Simulation summary

Within r2SCAN, hexagonal InBaBO₃F₂ (P6₃/m) is found to have a volume of 13.3 Å³/atom.
Ti2MnIn (Cmmm) was studied in LDA, where its density of states within about 0.4 eV of the Fermi level equals 0.635 states/eV per atom.
Within r2SCAN, tetragonal SnCu₂Pd₂ (I4mm) (on the lattice of Au2Cu2Sn) is found to have a density of states within about 0.2 eV of the Fermi level of 0.378 states/eV per atom.
Within DD-r2SCANH, trigonal Ge₂Bi₂S₅ (P3̄m1) is found to have a computed band gap of 0.94 eV.
tetragonal Tl₂SBr₅Cl (I4mm) was studied in PBEsol, where its computed band gap equals 1.21 eV.
cubic PtNiHf₆ (Pm3̄) was studied in WC (remark: doubtful: it includes the strain energy of another functional's geometry), where its energy of formation equals -0.28 eV/atom.
Within HSE06, LiNiBr4 (I-4) (remark: not the ground state) is found to have a net moment of 0.50 μB/atom.
rhombohedral GaPd₃Ca₂ (R3̄m) was studied in MACE-MPA-0 (machine-learned potential) (remark: without LO-TO splitting), where its top optical phonon equals 222 cm-1.
monoclinic Cd₂Pb₂SeSTe₂ (Pm) was studied in HSE06, where its density equals 7.423 g/cm³, its mean distance to the nearest neighbour equals 2.882 Å, its lattice constant a equals 7.403 Å, its lattice constant b equals 4.287 Å, its lattice constant c equals 7.487 Å and its β of the conventional cell equals 108.8 °.
Within r2SCAN, orthorhombic AlGa₂In₂N₅ (Imm2) is found to have an energy of formation of -0.56 eV/atom.
Within PBEsol, tetragonal Sr₂NaSbO (P4/mmm) is found to have a mean electron mass of 0.12 m_e.
orthorhombic Cd₂MgSe₃ (Cmc2₁) (-1% biaxial strain in the (001) plane) was studied in HSE06, where its computed band gap equals 2.22 eV.
Within r2SCAN, rhombohedral SrBaK₂I₆ (R3) (-1.5% biaxial strain in the (0001) plane, other dimensions held) is found to have a computed smallest direct gap of 4.845 eV.
Within mBEEF, TaW3 (Immm) (+2% biaxial strain in the (001) plane, other dimensions held) is found to have a density of states within about 0.2 eV of the Fermi level of 0.367 states/eV per atom, a mean Fermi velocity of 7.900 10⁵ m/s, an energy relative to the unstrained cell of 24.92 meV/atom and a mean in-plane stress, positive in tension of 12.38 GPa.
AgCuIn2Te4 (I-42m) (-1% biaxial strain in the (001) plane) was studied in N12, where its energy relative to the unstrained cell equals 1.140 meV/atom and its mean in-plane stress, positive in tension equals -0.515 GPa.
Within PET-MAD-S 1.6 (machine-learned potential), tetragonal Zn₂Pd₂La₄BC (I4/mmm) (+2.4% uniaxial strain along [100]) is found to have an energy relative to the unstrained cell of 1.732 meV/atom and a uniaxial stress, positive in tension of 0.965 GPa.